{"compound": "TaCu2Al", "space_group": "P4mm", "method": "r2SCAN+SOC", "average volume per atom [A^3/atom]": 13.8}
{"compound": "V7Al", "space_group": "R-3m", "system": "Si substituting for Al, 1 in 4", "method": "DFT (PBEsol)", "electronic density of states near the Fermi level (within about 0.4 eV) [states/eV per atom]": 1.300}
{"compound": "Zr4CoPd", "space_group": "P4/mcc", "method": "hybrid DFT (HSE06)", "calculated bandgap energy [eV]": 0.00}
{"compound": "trigonal Pb2Sn4S3Se3", "space_group": "No. 164", "system": "(10-10) surface, 10.8 Å thick layer", "method": "BEEF-vdW", "remark": "doubtful: it includes the strain energy of another functional's geometry", "E_surf [J/m²]": 0.31}
{"compound": "rhombohedral Ta8CuN9", "space_group": "No. 160", "system": "intermediate pair configuration", "method": "HISS", "electronic density of states near the Fermi level (within about 0.4 eV) [states/eV per atom]": 0.181}
{"compound": "orthorhombic Ti3Cr2N5", "space_group": "No. 71", "system": "(001) surface, 14.6 Å thick layer", "method": "DFT (PBEsol)", "electronic density of states near the Fermi level (within about 0.2 eV) [states/eV per atom]": 0.405, "near-EF spin polarization [%]": -14.77, "maximum local spin moment [μB]": 1.851}
{"compound": "cubic IrSn2", "space_group": "No. 225", "system": "(311) surface, 7.7 Å thick layer", "measured": "bulk IrSn2 (Fm-3m): band gap = 0 eV (a metal, no gap)", "method": "DFT (PBEsol)", "calculated bandgap energy [eV]": 0.00}
{"compound": "Nb2IrPd", "space_group": "P4/mmm", "method": "v2-sregTM", "electronic density of states near the Fermi level (within about 0.2 eV) [states/eV per atom]": 0.788, "mean carrier speed at the Fermi energy [10⁵ m/s]": 5.119}
{"compound": "In4N3As", "space_group": "P3m1", "system": "(11-20) surface, 5.5 Å film", "method": "DFT (r2SCAN)", "EA [eV]": 4.68}
{"compound": "SrBiAs", "space_group": "Cmcm", "system": "neutral As-on-Bi antisite, 30-atom cell", "method": "DFT (r2SCAN)", "remark": "doubtful: the cells may differ in a second way, such as a distortion that only some of them made, so their differences needn't come from the stated change", "electronic density of states near the Fermi level (within about 0.4 eV) [states/eV per atom]": 0.337}
{"compound": "tetragonal CaRu2P2", "space_group": "No. 139", "system": "neutral Ru vacancy, 25-atom supercell, elemental reference states", "method": "SOGGA", "remark": "doubtful: it includes the strain energy of another functional's geometry", "formation energy [eV]": 2.15}
{"compound": "rhombohedral CuGeAsSe", "space_group": "No. 160", "system": "(11-20) surface, 5.9 Å thick layer", "method": "vdW-DF2", "work function φ [eV]": 5.25}
{"compound": "cubic Mo6SnPb", "space_group": "No. 200", "method": "DFT (PBEsol)", "calculated bandgap energy [eV]": 0.00}
{"compound": "beta-Ge3N4", "system": "Ge-site Zn, 1 out of 18", "method": "DFT (r2SCAN)", "unit-cell parameter a [Å]": 8.069, "unit-cell parameter c [Å]": 3.085, "average of the 4 shortest interatomic distances from the doping site [Å]": 1.937, "per-atom volume change ΔV/V0 [%]": 1.165}
{"compound": "orthorhombic Ru2Co3", "space_group": "No. 71", "method": "DFT (PBEsol)", "compression modulus [GPa]": 256}
{"compound": "triclinic La6Sn2Te3S", "space_group": "No. 2", "system": "La-site Hf (next to 2 S, 1 Sn and 3 Te), 1 out of 18", "method": "hybrid DFT (HSE06)", "electronic density of states near the Fermi level (within about 0.4 eV) [states/eV per atom]": 0.322}
{"compound": "cubic NbRhCoGa", "space_group": "No. 216", "system": "(110) surface, 6.4 Å thick layer", "method": "hybrid DFT (HSE06)", "calculated bandgap energy [eV]": 0.00}
{"compound": "CdMg2O3", "space_group": "Cmc21", "method": "MACE-MPA-0 (machine-learned potential)", "E_f [eV atom⁻¹]": -2.21}
{"compound": "trigonal InGaSeTe", "space_group": "No. 156", "system": "nanosheet, number of layers: 2", "method": "TASK", "calculated bandgap energy [eV]": 1.14}
{"compound": "γ-TiAl", "space_group": "P4/mmm", "method": "optB88-vdW", "electronic density of states near the Fermi level (within about 0.4 eV) [states/eV per atom]": 0.869}
{"compound": "orthorhombic Co2NiPd", "space_group": "No. 25", "method": "TPSS", "average volume per atom [A^3/atom]": 11.8}
{"compound": "rhombohedral FeCo3", "space_group": "No. 166", "system": "(11-20) surface, 3.7 Å thick layer", "method": "PBEsol+SOC", "work function φ [eV]": 4.34}
{"compound": "triclinic BaAg2SnSe3Te", "space_group": "No. 1", "system": "Ag-site Cd (site 1 of 2), 1 out of 8", "method": "DFT (PBEsol)", "unit-cell parameter a [Å]": 6.648, "cell parameter along the b axis [Å]": 6.592, "unit-cell parameter c [Å]": 6.765, "average of the 5 shortest interatomic distances from the doping site [Å]": 2.879, "per-atom volume change ΔV/V0 [%]": 0.345}
{"compound": "tetragonal CeC2", "system": "(110) surface, 15.7 Å thick layer", "measured": "CeC2 (I4/mmm): work function = 2.49 eV", "method": "DFT (PBEsol)", "work function φ [eV]": 2.68}
{"compound": "monoclinic Pb2Sn2MgCdSe6", "space_group": "No. 5", "method": "hybrid DFT (HSE06)", "average volume per atom [A^3/atom]": 26.3}
{"compound": "monoclinic CoNi4Cu2", "space_group": "No. 12", "method": "DFT (r2SCAN)", "electronic density of states near the Fermi level (within about 0.4 eV) [states/eV per atom]": 0.938, "near-EF spin polarization [%]": -67.10, "maximum local spin moment [μB]": 2.033, "ΔH_mix relative to Co5Cu2 (C2/m) and Ni5Cu2 (C2/m) [meV per atom]": -3.020}
{"compound": "monoclinic Ga3Al2PAs4", "space_group": "No. 8", "system": "(010) surface, 4.0 Å thick layer", "method": "DFT-LDA", "EA [eV]": 3.92}
{"compound": "trigonal Pb3Ga3Ge2SbO14", "space_group": "No. 150", "system": "Pb-site Cu, 1 out of 6", "method": "LDA+U", "net spin magnetisation per cell [μB]": 1, "maximum local spin moment [μB]": 0.702}
{"compound": "4H-BaCrO3", "space_group": "No. 194", "method": "PBEsol+DMFT", "remark": "not the ground state", "long-time d-shell moment in the paramagnet (maximum over sites) [μB]": 1.675, "maximum equal-time d-shell moment [μB]": 2.282}
{"compound": "HfNiGe", "space_group": "F-43m", "method": "r2SCAN+rVV10", "E_f [eV atom⁻¹]": -0.81}
{"compound": "GeTe", "space_group": "P4/m", "system": "(110) surface, 13.8 Å film", "method": "MS2", "E_surf [J/m²]": 0.22}
{"compound": "YCo2BGe", "system": "slab model of the (100) surface, thickness ≈ 7 Å, indices referred to the ordered cell, Ni substituted for the outermost Co", "method": "hybrid DFT (HSE06)", "electronic density of states near the Fermi level (within about 0.2 eV) [states/eV per atom]": 0.327}